Computed values

[r2SCAN+rVV10 shifted to the HSE06 gap] hexagonal GdRbSe₂ in P6₃/mmc, hexagonal: direct absorption edge (α = 1 μm⁻¹) = 3.12 eV, calculated blueshift of the absorption onset from the bandgap = 0.33 eV, direct absorption edge (α = 10 μm⁻¹) = 3.44 eV, α_direct at λ = 589 nm = 0.00 per μm, maximum theoretical PV efficiency for a 0.5-micrometer-thick absorber (direct absorption only) = 4.2 %
[r2SCAN+rVV10 shifted to the HSE06 gap] monoclinic C₁₀H₁₄O₃S₂ in P2₁, monoclinic: direct absorption edge (α = 1 μm⁻¹) = 3.81 eV, calculated blueshift of the absorption onset from the bandgap = 0.18 eV, direct absorption edge (α = 10 μm⁻¹) = 3.92 eV, α_direct at λ = 589 nm = 0.00 per μm, maximum theoretical PV efficiency for a 0.5-micrometer-thick absorber (direct absorption only) = 0.2 %
[r2SCAN shifted to the HSE06 gap] Na2MoF8 in P1: direct absorption edge (α = 1 μm⁻¹) = 5.04 eV, calculated blueshift of the absorption onset from the bandgap = 0.61 eV, direct absorption edge (α = 10 μm⁻¹) = 5.25 eV, α_direct at λ = 589 nm = 0.00 per μm, maximum theoretical PV efficiency for a 0.5-micrometer-thick absorber (direct absorption only) = 0.0 %
[r2SCAN shifted to the HSE06 gap] monoclinic La₂ONCl in C2/m, monoclinic: direct absorption edge (α = 1 μm⁻¹) = 3.46 eV, calculated blueshift of the absorption onset from the bandgap = 0.25 eV, direct absorption edge (α = 10 μm⁻¹) = 4.15 eV, α_direct at λ = 589 nm = 0.00 per μm, maximum theoretical PV efficiency for a 0.5-micrometer-thick absorber (direct absorption only) = 1.1 %
[r2SCAN shifted to the HSE06 gap] triclinic Na₃Si₃N₅ in P1̄, triclinic: direct absorption edge (α = 1 μm⁻¹) = 5.13 eV, calculated blueshift of the absorption onset from the bandgap = 0.83 eV, direct absorption edge (α = 10 μm⁻¹) = 5.98 eV, α_direct at λ = 589 nm = 0.00 per μm, maximum theoretical PV efficiency for a 0.5-micrometer-thick absorber (direct absorption only) = 0.0 %
[r2SCAN shifted to the HSE06 gap] Na3Sr2RuO6 in C2/m: direct absorption edge (α = 1 μm⁻¹) = 3.18 eV, calculated blueshift of the absorption onset from the bandgap = 0.13 eV, direct absorption edge (α = 10 μm⁻¹) = 3.23 eV, α_direct at λ = 589 nm = 0.00 per μm, maximum theoretical PV efficiency for a 0.5-micrometer-thick absorber (direct absorption only) = 1.8 %
[r2SCAN shifted to the HSE06 gap] RaMgPH in P3m1: direct absorption edge (α = 1 μm⁻¹) = 3.01 eV, calculated blueshift of the absorption onset from the bandgap = 0.34 eV, direct absorption edge (α = 10 μm⁻¹) = 3.16 eV, α_direct at λ = 589 nm = 0.00 per μm, maximum theoretical PV efficiency for a 0.5-micrometer-thick absorber (direct absorption only) = 3.9 %
[r2SCAN shifted to the HSE06 gap] Ba2GeO4 in P21/m: direct absorption edge (α = 1 μm⁻¹) = 5.69 eV, calculated blueshift of the absorption onset from the bandgap = 0.09 eV, direct absorption edge (α = 10 μm⁻¹) = 6.48 eV, α_direct at λ = 589 nm = 0.00 per μm, maximum theoretical PV efficiency for a 0.5-micrometer-thick absorber (direct absorption only) = 0.0 %
[r2SCAN shifted to the HSE06 gap] triclinic CsH₃Se₂O₆ in P1, triclinic: direct absorption edge (α = 1 μm⁻¹) = 5.77 eV, calculated blueshift of the absorption onset from the bandgap = 0.05 eV, direct absorption edge (α = 10 μm⁻¹) = 6.17 eV, α_direct at λ = 589 nm = 0.00 per μm, maximum theoretical PV efficiency for a 0.5-micrometer-thick absorber (direct absorption only) = 0.0 %
[r2SCAN shifted to the HSE06 gap] LiSrInO3 in P21/m: direct absorption edge (α = 1 μm⁻¹) = 4.42 eV, calculated blueshift of the absorption onset from the bandgap = 0.17 eV, direct absorption edge (α = 10 μm⁻¹) = 5.24 eV, α_direct at λ = 589 nm = 0.00 per μm, maximum theoretical PV efficiency for a 0.5-micrometer-thick absorber (direct absorption only) = 0.0 %
[r2SCAN shifted to the HSE06 gap] tetragonal silver lanthanum molybdate (LaAgMo₂O₈) in I4̄, tetragonal: direct absorption edge (α = 1 μm⁻¹) = 4.07 eV, calculated blueshift of the absorption onset from the bandgap = 0.06 eV, direct absorption edge (α = 10 μm⁻¹) = 4.39 eV, α_direct at λ = 589 nm = 0.00 per μm, maximum theoretical PV efficiency for a 0.5-micrometer-thick absorber (direct absorption only) = 0.0 %
[r2SCAN+rVV10 shifted to the HSE06 gap] triclinic C₁₈H₂₄N₂O₁₀S₂ in P1̄, triclinic: direct absorption edge (α = 1 μm⁻¹) = 3.95 eV, calculated blueshift of the absorption onset from the bandgap = 0.00 eV, direct absorption edge (α = 10 μm⁻¹) = 3.97 eV, α_direct at λ = 589 nm = 0.00 per μm, maximum theoretical PV efficiency for a 0.5-micrometer-thick absorber (direct absorption only) = 0.0 %
[r2SCAN shifted to the HSE06 gap] Yb4OCl6 in P63mc: direct absorption edge (α = 1 μm⁻¹) = 3.67 eV, calculated blueshift of the absorption onset from the bandgap = 0.66 eV, direct absorption edge (α = 10 μm⁻¹) = 3.80 eV, α_direct at λ = 589 nm = 0.00 per μm, maximum theoretical PV efficiency for a 0.5-micrometer-thick absorber (direct absorption only) = 1.1 %
[r2SCAN+rVV10 shifted to the HSE06 gap] rhombohedral In₂DyNaCl₆ in R3, rhombohedral (remark: 4f levels left out): direct absorption edge (α = 1 μm⁻¹) = 4.49 eV, calculated blueshift of the absorption onset from the bandgap = 0.05 eV, direct absorption edge (α = 10 μm⁻¹) = 4.61 eV, α_direct at λ = 589 nm = 0.00 per μm, maximum theoretical PV efficiency for a 0.5-micrometer-thick absorber (direct absorption only) = 0.0 %
[r2SCAN shifted to the HSE06 gap] monoclinic Rb₂IF₇ in C2/c, monoclinic: direct absorption edge (α = 1 μm⁻¹) = 4.96 eV, calculated blueshift of the absorption onset from the bandgap = 0.00 eV, direct absorption edge (α = 10 μm⁻¹) = 4.97 eV, α_direct at λ = 589 nm = 0.00 per μm, maximum theoretical PV efficiency for a 0.5-micrometer-thick absorber (direct absorption only) = 0.0 %
[r2SCAN shifted to the HSE06 gap] orthorhombic alumina (Al₂O₃) in Pbca, orthorhombic: direct absorption edge (α = 1 μm⁻¹) = 7.71 eV, calculated blueshift of the absorption onset from the bandgap = 0.04 eV, direct absorption edge (α = 10 μm⁻¹) = 8.42 eV, α_direct at λ = 589 nm = 0.00 per μm, maximum theoretical PV efficiency for a 0.5-micrometer-thick absorber (direct absorption only) = 0.0 %
[r2SCAN+rVV10 shifted to the HSE06 gap] monoclinic C₄H₄ClNOS in P2₁/c, monoclinic: direct absorption edge (α = 1 μm⁻¹) = 4.30 eV, calculated blueshift of the absorption onset from the bandgap = 0.14 eV, direct absorption edge (α = 10 μm⁻¹) = 4.33 eV, α_direct at λ = 589 nm = 0.00 per μm, maximum theoretical PV efficiency for a 0.5-micrometer-thick absorber (direct absorption only) = 0.0 %
[r2SCAN shifted to the HSE06 gap] orthorhombic CdBiS₂Cl in Pnma, orthorhombic: direct absorption edge (α = 1 μm⁻¹) = 3.03 eV, calculated blueshift of the absorption onset from the bandgap = 0.24 eV, direct absorption edge (α = 10 μm⁻¹) = 3.35 eV, α_direct at λ = 589 nm = 0.00 per μm, maximum theoretical PV efficiency for a 0.5-micrometer-thick absorber (direct absorption only) = 4.2 %
[r2SCAN+rVV10 shifted to the HSE06 gap] monoclinic InLiNaBr₃ in P2₁/m, monoclinic: direct absorption edge (α = 1 μm⁻¹) = 3.83 eV, calculated blueshift of the absorption onset from the bandgap = 0.08 eV, direct absorption edge (α = 10 μm⁻¹) = 4.39 eV, α_direct at λ = 589 nm = 0.00 per μm, maximum theoretical PV efficiency for a 0.5-micrometer-thick absorber (direct absorption only) = 0.2 %
[r2SCAN+U+rVV10 shifted to the HSE06 gap] monoclinic Ti₂CsCl₇ in P2/c, monoclinic: direct absorption edge (α = 1 μm⁻¹) = 2.95 eV, calculated blueshift of the absorption onset from the bandgap = 0.09 eV, direct absorption edge (α = 10 μm⁻¹) = 4.65 eV, α_direct at λ = 589 nm = 0.00 per μm, maximum theoretical PV efficiency for a 0.5-micrometer-thick absorber (direct absorption only) = 3.0 %
[r2SCAN+rVV10 shifted to the HSE06 gap] Ba2MgS3 in Pnma: direct absorption edge (α = 1 μm⁻¹) = 3.56 eV, calculated blueshift of the absorption onset from the bandgap = 0.33 eV, direct absorption edge (α = 10 μm⁻¹) = 4.38 eV, α_direct at λ = 589 nm = 0.00 per μm, maximum theoretical PV efficiency for a 0.5-micrometer-thick absorber (direct absorption only) = 0.9 %
[r2SCAN shifted to the HSE06 gap] triclinic Rb₂Rh(NO₃)₅·H₂O in P1̄, triclinic: direct absorption edge (α = 1 μm⁻¹) = 5.14 eV, calculated blueshift of the absorption onset from the bandgap = 0.50 eV, direct absorption edge (α = 10 μm⁻¹) = 5.22 eV, α_direct at λ = 589 nm = 0.00 per μm, maximum theoretical PV efficiency for a 0.5-micrometer-thick absorber (direct absorption only) = 0.0 %
[r2SCAN shifted to the HSE06 gap] triclinic barium metasilicate (BaSiO₃) in P1̄, triclinic: direct absorption edge (α = 1 μm⁻¹) = 6.64 eV, calculated blueshift of the absorption onset from the bandgap = 0.70 eV, direct absorption edge (α = 10 μm⁻¹) = 7.55 eV, α_direct at λ = 589 nm = 0.00 per μm, maximum theoretical PV efficiency for a 0.5-micrometer-thick absorber (direct absorption only) = 0.0 %
[r2SCAN+U+rVV10 shifted to the HSE06 gap] monoclinic VCdCl₄ in C2/m, monoclinic: direct absorption edge (α = 1 μm⁻¹) = 4.01 eV, calculated blueshift of the absorption onset from the bandgap = 0.61 eV, direct absorption edge (α = 10 μm⁻¹) = 5.58 eV, α_direct at λ = 589 nm = 0.00 per μm, maximum theoretical PV efficiency for a 0.5-micrometer-thick absorber (direct absorption only) = 0.2 %
[r2SCAN shifted to the HSE06 gap] monoclinic RbZn₄B₃O₉ in P2/c, monoclinic: direct absorption edge (α = 1 μm⁻¹) = 5.44 eV, calculated blueshift of the absorption onset from the bandgap = 0.68 eV, direct absorption edge (α = 10 μm⁻¹) = 6.70 eV, α_direct at λ = 589 nm = 0.00 per μm, maximum theoretical PV efficiency for a 0.5-micrometer-thick absorber (direct absorption only) = 0.0 %
[r2SCAN+rVV10 shifted to the HSE06 gap] monoclinic C₈H₁₆MnN₆O₈ in P2₁/c, monoclinic: direct absorption edge (α = 1 μm⁻¹) = 4.79 eV, calculated blueshift of the absorption onset from the bandgap = 0.08 eV, direct absorption edge (α = 10 μm⁻¹) = 5.72 eV, α_direct at λ = 589 nm = 0.00 per μm, maximum theoretical PV efficiency for a 0.5-micrometer-thick absorber (direct absorption only) = 0.0 %
[r2SCAN shifted to the HSE06 gap+SOC] orthorhombic bismuth pyrotitanate (Bi₂Ti₂O₇) in Ima2, orthorhombic: direct absorption edge (α = 1 μm⁻¹) = 3.86 eV, calculated blueshift of the absorption onset from the bandgap = 0.31 eV, direct absorption edge (α = 10 μm⁻¹) = 3.95 eV, α_direct at λ = 589 nm = 0.00 per μm, maximum theoretical PV efficiency for a 0.5-micrometer-thick absorber (direct absorption only) = 0.1 %
[r2SCAN shifted to the HSE06 gap] monoclinic KHo(SO₄)₂·H₂O in P2₁/c, monoclinic (remark: 4f levels left out): direct absorption edge (α = 1 μm⁻¹) = 7.91 eV, calculated blueshift of the absorption onset from the bandgap = 0.28 eV, direct absorption edge (α = 10 μm⁻¹) = 8.69 eV, α_direct at λ = 589 nm = 0.00 per μm, maximum theoretical PV efficiency for a 0.5-micrometer-thick absorber (direct absorption only) = 0.0 %
[r2SCAN shifted to the HSE06 gap] AgBiP2O7 in P21/c: direct absorption edge (α = 1 μm⁻¹) = 5.04 eV, calculated blueshift of the absorption onset from the bandgap = 0.26 eV, direct absorption edge (α = 10 μm⁻¹) = 6.20 eV, α_direct at λ = 589 nm = 0.00 per μm, maximum theoretical PV efficiency for a 0.5-micrometer-thick absorber (direct absorption only) = 0.0 %
[r2SCAN shifted to the HSE06 gap] monoclinic KRhS₂O₈ in C2/m, monoclinic: direct absorption edge (α = 1 μm⁻¹) = 3.90 eV, calculated blueshift of the absorption onset from the bandgap = 0.44 eV, direct absorption edge (α = 10 μm⁻¹) = 5.13 eV, α_direct at λ = 589 nm = 0.00 per μm, maximum theoretical PV efficiency for a 0.5-micrometer-thick absorber (direct absorption only) = 0.1 %
[r2SCAN+rVV10 shifted to the HSE06 gap] C14H16CoO9 in P-1: direct absorption edge (α = 1 μm⁻¹) = 5.15 eV, calculated blueshift of the absorption onset from the bandgap = 1.47 eV, direct absorption edge (α = 10 μm⁻¹) = 5.20 eV, α_direct at λ = 589 nm = 0.00 per μm, maximum theoretical PV efficiency for a 0.5-micrometer-thick absorber (direct absorption only) = 0.0 %
[r2SCAN+rVV10 shifted to the HSE06 gap] monoclinic SrN₂Br₂ in C2/m, monoclinic: direct absorption edge (α = 1 μm⁻¹) = 6.47 eV, calculated blueshift of the absorption onset from the bandgap = 0.13 eV, direct absorption edge (α = 10 μm⁻¹) = 6.79 eV, α_direct at λ = 589 nm = 0.00 per μm, maximum theoretical PV efficiency for a 0.5-micrometer-thick absorber (direct absorption only) = 0.0 %